| Formula | Space group | Case | Theory | Remark | Result |
|---|---|---|---|---|---|
| WZ indium(III) phosphide | - | - | SevenNet-l3i5 (machine-learned potential) | - | frequency of the lowest Γ-point optical mode (negative values denote imaginary frequencies) 69.68 cm-1 |
| NbO2 | I41/amd | +3% biaxial strain in the (001) plane | DFT (PBEsol) | - | N(E) within ~0.2 eV of EF 0.315 states/eV per atom; elastic strain energy 41.55 meV per atom; direction-averaged in-plane stress σip (positive for tension) 17.84 GPa |
| SnGeSi2O8 | P3 | at 8 GPa | DFT (PBE) | - | calculated band-gap energy 2.88 eV |
| chromium iron boride (CrFeB₈) | C2/m, No. 12 | - | DFT (PBE) | - | E_form -0.23 eV/atom |
| lead calcium oxide (PbCaO₂) | P6̄m2, No. 187 | - | DFT (PBEsol) | - | harmonic average of the effective mass of holes over crystal directions 0.719 m₀; Voigt–Reuss–Hill shear modulus 34.35 GPa; Hill Young's modulus EH 92.65 GPa; C11 136.6 GPa; C12 91.79 GPa |
| bismuth(III) telluride | - | atomically thin sheet | HSE06@PBE | - | conduction band minimum below the vacuum level 4.32 eV |
| PdIn4 | Ccce | - | MACE-MPA-0 (machine-learned potential) | - | atomic volume 24.5 Å³ per atom |
| NiFeCo intermetallic | I4mm, No. 107 | - | MACE-MPA-0 (machine-learned potential) | without LO-TO splitting | ω_max(Γ) 223 cm-1 |
| trizirconium tetranitride | I4̄3d, No. 220 | - | r2SCAN meta-GGA | - | atomic volume 15.9 Å³ per atom |
| La2TiFeO6 | P4/mmm | - | LDA+U | - | magnetization M 0.41 μB/atom |
| zirconium titanium nitride (ZrTi₂N₃) | Immm, No. 71 | - | MS2 | doubtful: it includes the strain energy of another functional's geometry | E_form -1.79 eV/atom |
| magnesium cadmium zinc sulfide (MgCd₂Zn₂S₅) | R3m, No. 160 | - | optB88-vdW | - | calculated band-gap energy 1.33 eV |